Computed values

Q: What does DFT (PBEsol) give for HfPdCuGa2 intermetallic (#119) (remark: doubtful: the cell is unstable against strain in DFT)?
A: The single-crystal elastic constant C11 is 113.0 GPa, the single-crystal elastic constant C12 is 180.4 GPa, the single-crystal elastic constant C13 is 129.2 GPa, the single-crystal elastic constant C33 is 198.0 GPa and the single-crystal elastic constant C44 is 51.82 GPa.

Q: What does PET-OMat-S (machine-learned potential) give for AgCuSn2 intermetallic (#123)?
A: The single-crystal elastic constant C11 is 76.90 GPa, the single-crystal elastic constant C12 is 56.32 GPa, the single-crystal elastic constant C13 is 46.53 GPa, the single-crystal elastic constant C33 is 89.92 GPa and the single-crystal elastic constant C44 is -3.53 GPa.

Q: What does EAM (force field) give for TiAgAl3 intermetallic (#156)?
A: The single-crystal elastic constant C11 is 56.05 GPa, the single-crystal elastic constant C12 is 80.31 GPa, the single-crystal elastic constant C13 is 49.87 GPa, the single-crystal elastic constant C33 is 117.7 GPa and the single-crystal elastic constant C44 is -10.30 GPa.

Task: estimate the HSEsol result for NiV intermetallic (#221) (remark: doubtful: the cell is unstable against strain in DFT).
Answer: single-crystal elastic constant C11 133.2 GPa, single-crystal elastic constant C12 207.0 GPa and single-crystal elastic constant C44 -5.19 GPa

Q: What does SevenNet-l3i5 (machine-learned potential) give for YAl2Ga2N5 (yttrium aluminum gallium nitride) (#160) (remark: doubtful: the cell is unstable against strain in DFT)?
A: The single-crystal elastic constant C11 is 257.2 GPa, the single-crystal elastic constant C12 is 108.6 GPa, the single-crystal elastic constant C13 is 87.28 GPa, the single-crystal elastic constant C33 is 355.9 GPa and the single-crystal elastic constant C44 is -36.58 GPa.

Q: What does rVV10 give for In2ZrBr6 (P-3m1)?
A: The single-crystal elastic constant C11 is 35.19 GPa, the single-crystal elastic constant C12 is 13.55 GPa, the single-crystal elastic constant C13 is 6.26 GPa, the single-crystal elastic constant C33 is 27.71 GPa and the single-crystal elastic constant C44 is -0.51 GPa.

Task: estimate the HSE12s result for BaLaN (barium lanthanum nitride) (#129) (remark: doubtful: the cell is unstable against strain in DFT).
Answer: single-crystal elastic constant C11 42.28 GPa, single-crystal elastic constant C12 64.13 GPa, single-crystal elastic constant C13 8.19 GPa, single-crystal elastic constant C33 18.24 GPa and single-crystal elastic constant C44 13.62 GPa

Q: What does DFT (PBEsol) give for CuVN2 (copper vanadium nitride) (#166) (remark: doubtful: the cell is unstable against strain in DFT)?
A: The single-crystal elastic constant C11 is 435.9 GPa, the single-crystal elastic constant C12 is 147.6 GPa, the single-crystal elastic constant C13 is 165.8 GPa, the single-crystal elastic constant C33 is 309.7 GPa and the single-crystal elastic constant C44 is -112.2 GPa.

Q: What does PET-OMAD-S (machine-learned potential) give for Pb4HgSTe4 (#160) (remark: doubtful: the cell is unstable against strain in DFT)?
A: The single-crystal elastic constant C11 is 45.49 GPa, the single-crystal elastic constant C12 is 49.20 GPa, the single-crystal elastic constant C13 is 36.71 GPa, the single-crystal elastic constant C33 is 59.52 GPa and the single-crystal elastic constant C44 is -5.33 GPa.

Q: What does PET-OMAD-S+D3(BJ) (machine-learned potential) give for SrNaN (strontium sodium nitride) (#107)?
A: The single-crystal elastic constant C11 is 119.9 GPa, the single-crystal elastic constant C12 is -10.73 GPa, the single-crystal elastic constant C13 is 38.77 GPa, the single-crystal elastic constant C33 is 88.65 GPa and the single-crystal elastic constant C44 is -141.5 GPa.

Q: What does DFT-LDA give for LiIrO2 (lithium iridium oxide) (#164) (remark: doubtful: the cell is unstable against strain in DFT)?
A: The single-crystal elastic constant C11 is 247.3 GPa, the single-crystal elastic constant C12 is 81.26 GPa, the single-crystal elastic constant C13 is 34.75 GPa, the single-crystal elastic constant C33 is 227.7 GPa and the single-crystal elastic constant C44 is -5.14 GPa.

Q: What does DFT (PBEsol) give for LiBeP (lithium beryllium phosphide) (#194) (remark: doubtful: the cell is unstable against strain in DFT)?
A: The single-crystal elastic constant C11 is 101.5 GPa, the single-crystal elastic constant C12 is 124.8 GPa, the single-crystal elastic constant C13 is 37.44 GPa, the single-crystal elastic constant C33 is 136.5 GPa and the single-crystal elastic constant C44 is 2.27 GPa.

Q: What does MACE-MPA-0 (machine-learned potential) give for HfSnO (hafnium tin oxide) (#156) (remark: doubtful: it relaxed to a cell whose proportions differ from the given one's by over 8%)?
A: The single-crystal elastic constant C11 is 131.7 GPa, the single-crystal elastic constant C12 is 62.98 GPa, the single-crystal elastic constant C13 is 42.39 GPa, the single-crystal elastic constant C33 is 45.55 GPa and the single-crystal elastic constant C44 is 0.72 GPa.

Q: What does PET-MAD-S 1.6 (machine-learned potential) give for YGaAs2 (yttrium gallium arsenide) (#115) (remark: doubtful: the cell is unstable against strain in DFT)?
A: The single-crystal elastic constant C11 is 84.85 GPa, the single-crystal elastic constant C12 is 23.78 GPa, the single-crystal elastic constant C13 is 46.78 GPa, the single-crystal elastic constant C33 is 92.70 GPa and the single-crystal elastic constant C44 is -30.96 GPa.

Task: estimate the SevenNet-l3i5 (machine-learned potential) result for MgLa2SiO6 (#148).
Answer: single-crystal elastic constant C11 199.3 GPa, single-crystal elastic constant C12 192.1 GPa, single-crystal elastic constant C13 95.75 GPa, single-crystal elastic constant C33 309.4 GPa and single-crystal elastic constant C44 49.07 GPa

Task: estimate the MACE-MPA-0 (machine-learned potential) result for YTaAl (P4/nmm).
Answer: single-crystal elastic constant C11 88.69 GPa, single-crystal elastic constant C12 95.12 GPa, single-crystal elastic constant C13 56.67 GPa, single-crystal elastic constant C33 148.1 GPa and single-crystal elastic constant C44 43.69 GPa